[PBEsol, at 300 K with vibrations] CrZn5 in Cmmm: volume at 300 K with vibrations by PBEsol = 13.87 Å³ per atom
[PBEsol, at 300 K with vibrations] spinel ZnGa2O4 in Fd-3m: volume at 300 K with vibrations by PBEsol = 10.47 Å³ per atom
[PBEsol, at 300 K with vibrations] anti-Th3P4-type La4Bi3: volume at 300 K with vibrations by PBEsol = 33.27 Å³ per atom
[PBEsol, at 300 K with vibrations] Fe3Ni2 in I4/mmm: volume at 300 K with vibrations by PBEsol = 10.97 Å³ per atom